{"compound": "AlGaScInO6", "space_group": "No. 146", "method": "rSCAN", "effective mass of electrons [m0]": 0.36}
{"compound": "Sn3SiO8", "space_group": "No. 148", "method": "optB88-vdW", "volume per atom [Å3/atom]": 10.7}